Al(CH3)F2(a) → AlF2(a) + CH3(a) at the Al-terminated Al3Ta(110) surface; harmonic transition-state theory on rev-vdW-DF2 (remark: this method missed its lab check on barriers); log10 kf(200 °C) in s⁻¹: 2.5; log10 kf(300 °C) in s⁻¹: 4.3; log10 kf(400 °C) in s⁻¹: 5.5; log₁₀(k_−1/s⁻¹), reverse step, per site with θ = 1 for each reacting adsorbate, T = 300 °C: 10.9; reactive sticking coefficient at 300 °C (log10): 0.0
*CNH → *CN + *H over Ru(0001); optB88-vdW//rev-vdW-DF2 (remark: the same calculation in rev-vdW-DF2 missed its lab check); activation energy (Ea) relative to the adsorbed reactant state: 0.92 eV
bare (110) face of RuAl, C atom (bonded to O, and to Ru of the surface) of intact adsorbed CO, adsorbed at an areal density of 1.00/nm²; r2SCAN ΔSCF on r2SCAN+rVV10 geometries (remark: its lab check passed, but had no case like this); carbon 1s electron binding energy below the Fermi level after calibration against a single experimental peak: 285.62 eV
the third transition state in the aqueous cleavage of the Nb-O bond of NbO(OH)2-ONbO(OH)2 (a cluster model of Nb2O5) by H3PO4, 3 further explicit waters, etchant at 1 mol/L, a path on which the metal first binds the new group; at this point: 2 H transfers; B3LYP-D4/C-PCM; niobium–oxygen separation along the bond to the leaving group: 1.970 Å; imaginary frequency (absolute value): 805 cm⁻¹
O-covered Mo(110) (0.50 ML, threefold sites, 2×1), N atom (bonded to 2 C and Sn, and to Mo of the surface; one of 2 alike) of intact adsorbed Sn(NMe2)4, adsorbed at an areal density of 0.89/nm²; RPBE ΔSCF on r2SCAN+rVV10 geometries (remark: not checked against measurements); N 1s core-level shift (CLS) from N bonded to 2 C and one Sn in the isolated Sn(NMe2)4 molecule, aligned to the vacuum level by adding the adsorbate-free slab's work function: 0.04 eV
amorphous SiO2 surface with an OH density of 4.1 nm⁻², reaction O-H* + Hf(OtBu)4 → O-Hf(OtBu)3* + tBuOH (Hf(OtBu)4 = tetrakis(tert-butoxo)hafnium) at a full inhibitor layer of butylphosphonic acid (bound by BuPO3H2 + OH* → PC4H10O3* + H2O; 3.4 per nm²), less one molecule per cell,, 1.45 nm² supercell; HSE06-D3(BJ)//r2SCAN+rVV10 (remark: not checked against measurements; one patch of a glass that a learned potential made; the separated products may be too high; the slab has a lower form); reaction energy from the separated reactants to the separated products: 0.38 eV
Cs (single atom) / free-standing pristine 1L 1T-ZrS2, where the atom settles on the sheet; r2SCAN+rVV10; net Bader charge of Cs: 0.90 e; shortest Cs-S distance: 3.37 Å
*O3 → *O2 + *O over Ir(111); RPBE//rev-vdW-DF2 (remark: not checked against measurements); ΔrE for separately adsorbed species: -2.12 eV
bare monoclinic HfO2(-111); HSE06+D3(BJ)//r2SCAN+rVV10 (remark: a thin slab's edges, which may be those of its other face); valence band maximum relative to the vacuum level: -7.53 eV; conduction band minimum relative to the vacuum level: -1.91 eV
gas-phase ion-pair formation e⁻ + InH2(NHtBu) → InH(NHtBu)⁺ + H⁻ + e⁻; B2GP-PLYP-D3(BJ)//ωB97X-D3(BJ) (remark: not checked against measurements); reaction threshold energy from thermochemistry at 0 K: 8.61 eV
Si(100)-2×1 surface saturated with H–Si–Si–OH dimers, all oriented the same way within a row, C atom (bonded to 3 H and C; one of 3 alike) of intact adsorbed AlEt3, adsorbed at an areal density of 0.85/nm²; r2SCAN ΔSCF on r2SCAN+rVV10 geometries (remark: not checked against measurements); C 1s binding energy shift relative to C bonded to 3 H and C in gas-phase AlEt3: -1.77 eV; initial-state part of the C 1s shift (relative to C bonded to 3 H and C in gaseous AlEt3): -0.50 eV; final-state (screening) part of the C 1s shift (relative to C bonded to 3 H and C in gaseous AlEt3): -1.27 eV
bare, unpassivated amorphous InGaZnO4, Hf atom (bonded to 3 N and 5 C, and to O of the surface) of intact adsorbed HfCp(NMe2)3, adsorbed at an areal density of 0.86/nm²; HSE06 ΔSCF on r2SCAN+rVV10 geometries (remark: not checked against measurements; one small patch, and a learned potential made the glass; less sure for a transition metal in a compound); hafnium 4f7/2 binding energy minus that of hafnium bonded to 3 nitrogen and 5 carbon atoms in gaseous HfCp(NMe2)3: 1.45 eV